First-principles data

Calculations on tetragonal TaW<sub>2</sub>B (I4<sub>1</sub>/amd) with r2SCAN yield a B<sub>0</sub> of 314 GPa.

With r2SCAN, we obtain for orthorhombic Gd<sub>3</sub>GaO<sub>6</sub> (Cmc2<sub>1</sub>) an enthalpy of formation of -3.35 eV atom⁻¹.

Calculations on CrB-type YGe (Cmcm) (spin-orbit: if heavy) with isotropic Eliashberg theory in r2SCAN yield a superconducting transition temperature from isotropic Eliashberg theory of 0.0 K.

Calculations on Au3TaTe4 (P-43m) (temperature: 300) with Boltzmann equation in PET-MAD, on a structure that the potential relaxed and DFT didn't yield a fractional contribution of the wave-like channel to κ<sub>ph</sub> at T = 300 K from the BTE using a machine-learning potential (MLP) of 4.40 %, a τ<sub>4ph</sub>⁻¹/τ<sub>tot</sub>⁻¹ for heat-carrying phonons at T = 300 K (machine-learned potential, Boltzmann equation) of 34.4 %, a cutoff MFP giving half of the total lattice thermal conductivity at 300 K by the BTE with a machine-learned force field of 65.4 nm, a lattice thermal conductivity κ<sub>a</sub> at 300 K (Boltzmann transport, ML potential) of 1.16 W/m-K, a phononic thermal conductivity κ<sub>ph</sub> parallel to the crystallographic b axis at 300 K from the BTE with a machine learning potential (MLP) of 1.16 W/m-K and a c-axis lattice thermal conductivity at 300 K from the Boltzmann transport equation with a machine-learned potential of 1.16 W/m-K.